bare Mo(110) surface, reaction Et2S → C2H5S* + C2H5* (Et2S = diethyl sulfide), 1.12 nm² cell by r2SCAN+rVV10 => dTS(C–S) of the bond cleaved in the reaction 2.28 Å, lower bound on the imaginary frequency of the transition state 312 1/cm
bare CoSi2(111) slab with a Si-Co-Si top trilayer, reaction BuSH → C4H8* + HS* + H* (in which further bonds part too; BuSH = butanethiol), 1.10 nm² cell by r2SCAN+rVV10 (remark: a structure isn't fully relaxed) => dTS(C–S) of the bond cleaved in the reaction 2.61 Å, lower bound on the imaginary frequency of the transition state 109 1/cm
Co(0001), with a full layer of H in fcc hollows, reaction BuSH → SH* + C4H9* (BuSH = butanethiol), 0.84 nm² cell by r2SCAN+rVV10 => dTS(C–S) of the bond cleaved in the reaction 2.41 Å, lower bound on the imaginary frequency of the transition state 226 1/cm